Simulation summary

Rh5Mg2GeB2 (space group P4/mbm) by r²SCAN => states at the Fermi level per eV per atom of its element (Rh 4d) 0.27, states at the Fermi level per eV per atom of its element (Ge 4s) 0.004, states at the Fermi level per eV per atom of its element (Ge 4p) 0.12, states at the Fermi level per eV per atom of its element (B 2p) 0.083